Simulation summary

* Al6Ba5 [#187]: v2-sregTM average DOS within approximately ±0.4 eV of the Fermi level 0.682 states/eV per atom